Computed values

## Zn₂Au₃Mn (No. 123)
r2SCAN meta-GGA results
maximum ρλ over the transport axes: 11.7 ×10⁻¹⁶ Ω m²
charge-current spin polarization Pj: 24 %

## Rb8Br5Cl3 (R-3m)
r2SCAN+rVV10 results
formation energy: -2.1 eV atom⁻¹

## CaSc4In5 (P4/mmm)
r2SCAN meta-GGA results
Ca 3d PDOS at EF (states/eV/Ca atom): 0.37
Sc 3d PDOS at EF (states/eV/Sc atom): 1.00
In 5s PDOS at EF (states/eV/In atom): 0.031
In 5p PDOS at EF (states/eV/In atom): 0.18

## Fe₂TaSc (No. 123)
r2SCAN meta-GGA results
Vzz(Sc): -1.16 ×10²¹ V/m²
EFG asymmetry parameter η at the Sc site: 0.00
modulus of the scandium nuclear quadrupole coupling e²Qq/h: 6.16 MHz
Sc NQR frequency ν_NQR (highest line): 1.32 MHz
Vzz(Ta): 8.97 ×10²¹ V/m²
EFG asymmetry parameter η at the Ta site: 0.00

## Fe₃Nb₂Ge (No. 194)
r2SCAN meta-GGA results
electronic density of states at the Fermi level N(EF): 0.81 per eV per atom

## AlCr₄GeC₂ (No. 187)
r2SCAN meta-GGA results
incompressibility: 164 GPa

## Ir₅Sc₃Si₂ (No. 127)
r2SCAN meta-GGA results
maximum ρλ over the transport axes: 120 ×10⁻¹⁶ Ω m²

## InAg₅Ca (No. 119)
r2SCAN meta-GGA results
incompressibility: 77 GPa

## InAg₆MgBa₂ (No. 12)
r2SCAN meta-GGA results
modulus of the magnesium nuclear quadrupole coupling e²Qq/h: 10.0 MHz
Mg NQR frequency ν_NQR (highest line): 2.97 MHz
Vzz(In): 7.55 ×10²¹ V/m²
EFG asymmetry parameter η at the In site: 0.05
modulus of the indium nuclear quadrupole coupling e²Qq/h: 141 MHz
In NQR frequency ν_NQR (highest line): 23.5 MHz

## Mg₂Ca₂As₃ (No. 12)
r2SCAN meta-GGA results
single-crystal elastic constant C11: 99.8 GPa
single-crystal elastic constant C12: 25.2 GPa
single-crystal elastic constant C13: 22.8 GPa
single-crystal elastic constant C22: 110 GPa
single-crystal elastic constant C23: 30.9 GPa
single-crystal elastic constant C33: 106 GPa

## La3Mg3Ga8 (Immm)
r2SCAN meta-GGA results
absorption cross section per particle volume (C_abs/V) for a small sphere immersed in water, 400 to 700 nm: 11 μm²/μm³
absorption cross section per particle volume (C_abs/V) for a small sphere immersed in water, 700 to 1350 nm: 3.7 μm²/μm³

## NbFeRbSe₃ (No. 11)
r2SCAN meta-GGA results
effective hole mass parallel to b: 0.45 m₀
hole mass parallel to the c-axis: 1.4 m₀
mh* normal to the bc plane: 50 m₀